Simulation summary

Task: estimate the PBE result for the (0001) surface of Pd2In3 [P-3m1] (16.9 Å thin film).
Answer: mean distance to the nearest neighbour 2.786 Å, distance between the film's outermost nuclei 15.17 Å and shortest distance between two atoms 2.734 Å

Task: estimate the PET-MAD-S 1.6 (machine-learned potential) result for a neutral Mo-on-Te antisite defect (Mo_Te) (next to 3 Re) in MoRe3S4Te4 [R3m] (24-atom cell, μi = μi(pure element)).
Answer: defect formation energy 3.26 eV